Simulation summary

Q: What does r2SCAN+rVV10 give for BaSeS3 (No. 11)?
A: The formation energy is -0.99 eV per atom.

Q: What does r2SCAN+rVV10 give for CsNaGa2Cl8 (No. 148)?
A: The electron effective mass is 0.61 electron masses.

Q: What does r2SCAN+rVV10 give for C10H10FeN4O10 (No. 2)?
A: The electron effective mass is 8.00 electron masses.

Task: estimate the DFT-r2SCAN result for Ba3Yb2O5Te (No. 123).
Answer: mean Bader basin volume (Ba) 25.1 Å³, mean Bader basin volume (Yb) 13.0 Å³, mean Bader basin volume (O) 15.5 Å³ and mean Bader basin volume (Te) 46.9 Å³